Simulation summary

ordered Nb0.75Ta0.25W1.5Mo0.5 [Immm] was studied in LDA, where its electronic DOS in a window of about ±0.4 eV centered on the Fermi energy equals 0.483 states/eV per atom.

Within LDA, the (010) surface of Hf2N2O [P21/m] (5.1 Å film) is found to have an IP of 4.2 eV.

Within HSE, an As dopant on a Se site in Ag3TeSe3Br [R3m] (1 in 12) (remark: doubtful) is found to have a computed largest energy gap near the Fermi level of 0.930 eV.

Within LDA, YNpH4 [P4/mmm] is found to have an electronic DOS in a window of about ±0.4 eV centered on the Fermi energy of 1.008 states/eV per atom, a spin polarization near EF of 72.13 %, a modulus of rigidity (Hill average) of 42.24 GPa, an E_Hill of 109.8 GPa, a maximum atom-resolved spin moment of 2.923 Bohr magnetons and a ΔE_mix vs. Fm-3m NpH2 and Fm-3m YH2 of 7.466 meV per atom.

The (110) surface of TiPt [P4/mmm] (17.7 Å film) was studied in r²SCAN, where its electron work function equals 4.3 eV.

Within GGA-PBEsol, a S dopant on an O site in Ba2RuFeO6 [Fm-3m] (1 in 24) (remark: not the ground state; doubtful) is found to have an electronic DOS in a window of about ±0.4 eV centered on the Fermi energy of 0.459 states/eV per atom, a spin polarization near EF of 45.90 % and a maximum atom-resolved spin moment of 3.565 Bohr magnetons.

Within MS-B86bl, Hf2MnCo3 [P63/mmc] (remark: not the ground state) is found to have an electronic DOS in a window of about ±0.4 eV centered on the Fermi energy of 0.944 states/eV per atom, a spin polarization near EF of -16.14 % and a maximum atom-resolved spin moment of 2.236 Bohr magnetons.

A Fe dopant on a vanadium site (10-fold site) in SrV3O7 [Pmmn] (1 in 12) was studied in r²SCAN, where its net magnetic moment of the simulation cell (spin only) equals 15 Bohr magnetons and its maximum atom-resolved spin moment equals 3.569 Bohr magnetons.